Computed values

| formula | system | functional | remark | percent change in the distance between cation planes 1 and 2 with respect to the bulk (counting inward from each surface and averaging the two) [%] | percent change in the distance between cation planes 2 and 3 with respect to the bulk (counting inward from each surface and averaging the two) [%] | percent change in the distance between cation planes 3 and 4 with respect to the bulk (counting inward from each surface and averaging the two) [%] |
|---|---|---|---|---|---|---|
| Pbcn SnO2 (001) slab model (α-PbO2 prototype, 6 cation layers, no substrate) | 2×1 slab with HF adsorbed on both sides, 3 per 54 Å² on each, indexed to a 4.7 × 5.7 × 5.2 Å cell | r²SCAN+rVV10 | not checked against measurements | 1.0 | -0.1 | 0.1 |